Computed values

Formula, System, Method, Result
HfO2 in space group Pca2₁ (No. 29), "(011) film at +2% biaxial strain, lowest unconstrained path found for polarization reversal in 32 formula units", r²SCAN+rVV10, volume per cation at the transition state 33.66 Å^3; theoretical bandgap (at the transition state) 4.9 eV
"cation-anion co-doped HfO2 (La on 12.5% of metal sites, F on 6.25% of anion sites) in the antipolar orthorhombic Pbca phase", "stress-free, one quasi-random Hf28La4O60F4 cell", r²SCAN+rVV10, crystal volume per cation-sublattice site 34.65 Å^3
polar o-HfO2 with 6.25% of the cations replaced by Al and 1.56% of the O sites left vacant as compensation, "(001) film at +1% biaxial strain, one quasi-random Hf30Al2O63 cell, uniform polarization reversal with oxygen crossing the cation planes, through Pbcm", r²SCAN+rVV10, volume per cation at the transition state 32.48 Å^3; theoretical bandgap (at the transition state) 4.0 eV
rock salt Al0.67Sc0.33N with Be on 8.33% of the cation sites and O on 8.33% of the anion sites, "stress-free, one quasi-random Al28Sc16Be4N44O4 cell", r²SCAN+rVV10, crystal volume per cation-sublattice site 18.67 Å^3
"NaCl-type ZnO with Ti on 2.08% of cation sites, compensated by 2.08% cation-site vacancies", "stress-free, one quasi-random Zn46TiO48 cell", r²SCAN+rVV10, crystal volume per cation-sublattice site 19.24 Å^3
NaCl-type Al0.75Sc0.25N with B substituting 2.08% of the cations, "stress-free, one quasi-random Al35Sc12BN48 cell", r²SCAN+rVV10, crystal volume per cation-sublattice site 18.16 Å^3
polar o-Hf0.5Zr0.5O2 with 6.25% of the cations replaced by Ce, "(001) film at +1% biaxial strain, one quasi-random Hf15Zr15Ce2O64 cell, uniform polarization reversal with the polar and spacer layers swapping roles", r²SCAN+rVV10, volume per cation at the transition state 34.53 Å^3; theoretical bandgap (at the transition state) 2.6 eV
Zn/Ta co-doped rocksalt AlN with 16.7% Zn and 8.33% Ta on the cation sites, "stress-free, one quasi-random Al36Zn8Ta4N48 cell", r²SCAN+rVV10, crystal volume per cation-sublattice site 17.65 Å^3